First-principles data

## Sn<sub>2</sub>GeSi(010) (Cm), film thickness 8.3 Å
PBEsol results
remark: doubtful
density of states within about 0.2 eV of the Fermi energy: 0.499 states/eV per atom

## NiPt(11-20) (P-6m2), film thickness 5.4 Å
vdW-DF-cx results
density of states within about 0.2 eV of the Fermi energy: 1.898 states/eV per atom
spin polarization near the Fermi level: -61.84 %
largest local spin magnetic moment μ<sub>spin</sub>: 0.839 Bohr magnetons